{"compound": "L12 Ru3Nb", "system": "uniaxially strained by -1% along [001]", "method": "LDA", "density of electronic states g(E) within roughly 0.2 eV on either side of the Fermi level [states/eV per atom]": 1.038, "Fermi velocity averaged over the Fermi surface [10⁵ m/s]": 5.094, "energy difference ΔE with respect to the unstrained lattice [meV/atom]": 1.225, "stress along the uniaxial loading direction (positive for tension) [GPa]": -2.796}
{"compound": "InGeTe2", "space_group": "No. 166", "system": "+3% biaxial strain in (0001), no Poisson relaxation", "method": "LDA", "density of electronic states g(E) within roughly 0.2 eV on either side of the Fermi level [states/eV per atom]": 0.466, "Fermi velocity averaged over the Fermi surface [10⁵ m/s]": 7.021}
{"compound": "Al2In3As4Sb", "space_group": "No. 160", "system": "constrained to the Ga3Al2As4Sb lattice", "method": "r²SCAN+SOC", "density of electronic states g(E) within roughly 0.2 eV on either side of the Fermi level [states/eV per atom]": 0.040}
{"compound": "Ru4TaCN4", "space_group": "No. 156", "method": "rSCAN", "density of electronic states g(E) within roughly 0.2 eV on either side of the Fermi level [states/eV per atom]": 0.783}
{"compound": "Pd2TiZrSi4", "space_group": "No. 99", "method": "r²SCAN", "density of electronic states g(E) within roughly 0.2 eV on either side of the Fermi level [states/eV per atom]": 0.530}
{"compound": "HfNbW2N4", "space_group": "P3m1", "method": "r²SCAN+rVV10", "density of electronic states g(E) within roughly 0.2 eV on either side of the Fermi level [states/eV per atom]": 0.450}
{"compound": "ScIr2Al3", "space_group": "P6/mmm", "system": "on the lattice of YIr2Al3", "method": "GGA-PBEsol", "density of electronic states g(E) within roughly 0.2 eV on either side of the Fermi level [states/eV per atom]": 0.587, "intraband plasma frequency ωp (isotropic average) [eV]": 4.898, "intraband plasma energy for polarisation parallel to the basal plane [eV]": 3.686, "ωp ∥ c [eV]": 6.692, "direction-averaged ρλ [10⁻¹⁶ Ω m²]": 12.00, "basal-plane ρλ [10⁻¹⁶ Ω m²]": 15.10}
{"compound": "Al3CoCr2", "space_group": "No. 123", "method": "MVS", "remark": "not the ground state", "density of electronic states g(E) within roughly 0.2 eV on either side of the Fermi level [states/eV per atom]": 0.613, "near-EF spin polarization [%]": -22.69, "largest single-site spin moment (m_max) [Bohr magnetons]": 3.067}
{"compound": "Mo4Si2CN", "space_group": "No. 164", "system": "constrained to the Ti4Si2CN lattice", "method": "optB86b-vdW", "density of electronic states g(E) within roughly 0.2 eV on either side of the Fermi level [states/eV per atom]": 0.879}
{"compound": "GaAg2Ba", "space_group": "No. 166", "method": "GGA-PBEsol", "density of electronic states g(E) within roughly 0.2 eV on either side of the Fermi level [states/eV per atom]": 0.562, "Fermi velocity averaged over the Fermi surface [10⁵ m/s]": 5.575, "Hill shear modulus [GPa]": 18.50, "E_Hill [GPa]": 48.90, "C11 [GPa]": 93.40, "C12 [GPa]": 39.68}
{"compound": "Ga3AlPBi3", "space_group": "No. 25", "method": "r²SCAN+D3(BJ)", "density of electronic states g(E) within roughly 0.2 eV on either side of the Fermi level [states/eV per atom]": 0.036}
{"compound": "PtCaN", "space_group": "No. 131", "method": "GGA-PBEsol", "density of electronic states g(E) within roughly 0.2 eV on either side of the Fermi level [states/eV per atom]": 0.289, "Hill shear modulus [GPa]": 52.50, "E_Hill [GPa]": 137.2, "C11 [GPa]": 362.0, "C12 [GPa]": 98.21, "C13 [GPa]": 49.47}
{"compound": "TiRu2Ge", "space_group": "Fm-3m", "system": "+5.4% shear strain between [110] and [001]", "method": "OFR2", "density of electronic states g(E) within roughly 0.2 eV on either side of the Fermi level [states/eV per atom]": 0.064, "energy difference ΔE with respect to the unstrained lattice [meV/atom]": 15.64, "σ_shear [GPa]": 6.723}
{"compound": "InCoPt2", "space_group": "No. 123", "system": "constrained to the Pt2AuIn lattice", "method": "MS1", "density of electronic states g(E) within roughly 0.2 eV on either side of the Fermi level [states/eV per atom]": 0.446, "Fermi velocity averaged over the Fermi surface [10⁵ m/s]": 4.049, "near-EF spin polarization [%]": -42.23, "largest single-site spin moment (m_max) [Bohr magnetons]": 1.949}
{"compound": "Sc6SiGeC2", "space_group": "No. 225", "system": "biaxial ε∥ = +1.6%, (001) plane", "method": "r²SCAN", "density of electronic states g(E) within roughly 0.2 eV on either side of the Fermi level [states/eV per atom]": 0.469, "energy difference ΔE with respect to the unstrained lattice [meV/atom]": 7.761, "average in-plane stress (tensile positive) [GPa]": 4.291}
{"compound": "WAs2", "space_group": "C2/m", "system": "+1% biaxial strain in the (001) plane, other dimensions held", "method": "HSE", "density of electronic states g(E) within roughly 0.2 eV on either side of the Fermi level [states/eV per atom]": 0.236, "energy difference ΔE with respect to the unstrained lattice [meV/atom]": 4.136, "average in-plane stress (tensile positive) [GPa]": 3.782}